First-principles data

tetragonal La1 Sb2 Ti1 [P4/nmm, no. 129], neutral Ti monovacancy, relative to the pure elements, supercell of 32 atoms by HSE06 (remark: doubtful: it includes the strain energy of another functional's geometry) → formation enthalpy 1.28 eV
rhombohedral Al1 Ga1 In6 P8 [R3m, no. 160], neutral interstitial Li, 48 atoms per supercell by HSE06 (remark: doubtful) → calculated maximum bandgap in the neighbourhood of the Fermi energy 1.032 eV
Nb2NiSi2 [Immm] by PBEsol → N(E) within ~0.4 eV of EF 0.350 states/eV per atom, Voigt–Reuss–Hill shear modulus 134.1 GPa, aggregate Young's modulus Y (VRH) 333.1 GPa, isotropic Poisson ratio (VRH) 0.242
orthorhombic Ag1 Rb2 Se4 V1 (100) [Fddd, no. 70], 5.9 Å thick film by PBEsol → electron affinity 3.78 eV
tetragonal Ge1 Ni3 Rh4 (100) [I4/mmm, no. 139], 3.8 Å thick film by r²SCAN → N(E) within ~0.2 eV of EF 0.925 states/eV per atom, spin polarization near the Fermi level -68.25 %, largest local spin magnetic moment μ_spin 1.196 Bohr magnetons
tetragonal C3 W4 [I4/mmm, no. 139], P-for-C substitution (site 2 of 2), sublattice concentration 1/15 by SG4 → N(E) within ~0.4 eV of EF 0.428 states/eV per atom
Mg2SiO4 [Cmc21], Te substituting for Mg (4-fold site), 1 in 20 by HSE06 → calculated maximum bandgap in the neighbourhood of the Fermi energy 3.797 eV, calculated energy gap between occupied and unoccupied states 3.797 eV; vs experimental value: undoped Mg2SiO4 (forsterite, Pnma): band gap 8.7 eV (300 K, normal-incidence specular reflectance)
Ba3Sr2In4 [P-3m1], (10-11) surface, 9.2 Å film by PBEsol → WF 2.77 eV
tetragonal As4 Cd2 Si1 Sn1 (100) [I-4, no. 82], 14.9 Å thick film by HSE06 → surface energy per unit area 0.69 J/m^2
monoclinic Ge7 S2 Se3 Te2 [Cm, no. 8] by B3LYP+SOC → calculated maximum bandgap in the neighbourhood of the Fermi energy 0.847 eV, calculated energy gap between occupied and unoccupied states 0.847 eV
tetragonal Be2 Cu1 Ga1 S4 [I-42m, no. 121] by HSE06 → calculated maximum bandgap in the neighbourhood of the Fermi energy 3.442 eV, calculated energy gap between occupied and unoccupied states 3.442 eV
monoclinic Ag1 Pd8 Zn2 [C2/m, no. 12], neutral interstitial H, 33 atoms per supercell by SOGGA → N(E) within ~0.4 eV of EF 0.793 states/eV per atom
monoclinic GaAlCl₄ (gallium(I) tetrachloroaluminate) [P2₁/c, no. 14], O-for-Cl substitution (site 2 of 4), sublattice concentration 1/16 by SevenNet-0 (machine-learned potential) (remark: doubtful: it includes the strain energy of another functional's geometry) → substitution energy -0.72 eV
monoclinic Ag1 As2 (001) [P2₁/c, no. 14], 15.4 Å thick film by r2SCAN+D3(BJ) → electron affinity 4.79 eV
Co5Cu2 [P3m1], Pt substituting for Co (site 10 of 10), 10% Pt by HSE12s → N(E) within ~0.4 eV of EF 0.246 states/eV per atom, spin polarization near the Fermi level -14.02 %, net μ_spin per cell 18.83 Bohr magnetons, largest local spin magnetic moment μ_spin 2.326 Bohr magnetons
Sr2RuCuO6 [I4/m], (100) surface, 5.2 Å film by PBEsol (remark: doubtful) → N(E) within ~0.2 eV of EF 0.281 states/eV per atom, spin polarization near the Fermi level 13.44 %
monoclinic Ba1 Bi1 Cl1 Sr1 [Cm, no. 8] by r²SCAN (remark: doubtful) → CBM effective mass 0.44 m0
tetragonal Cu1 Sc4 Zr1 [P4/mmm, no. 123], neutral Sc-on-Cu antisite defect, relative to the pure elements, supercell of 24 atoms by BLYP (remark: doubtful: it includes the strain energy of another functional's geometry) → formation enthalpy 1.73 eV
trigonal Nb1 S3 Se1 Sn1 [P3m1, no. 156] by optB88-vdW → N(E) within ~0.4 eV of EF 0.356 states/eV per atom
tetragonal Nb8 Pd1 [I4/mmm, no. 139] by HSE06 → N(E) within ~0.4 eV of EF 0.719 states/eV per atom
monoclinic Gd1 K1 O3 Pd1 [C2/m, no. 12] by HSE06 → largest local spin magnetic moment μ_spin 6.924 Bohr magnetons
tetragonal Mn2 Ta3 W1 (110) [P4/mmm, no. 123], 8.7 Å thick film by r²SCAN → WF 4.77 eV
rhombohedral Cu5 Rh1 (10-10) [R32, no. 155], 5.1 Å thick film by HSE12 → calculated bandgap 0.00 eV
hexagonal Al1 Co3 Hf2 (10-10) [P6₃/mmc, no. 194], 13.0 Å thick film by HSE06 (remark: doubtful: the cells may be in different spin or electronic states, so their differences needn't come from the stated change) → N(E) within ~0.2 eV of EF 0.578 states/eV per atom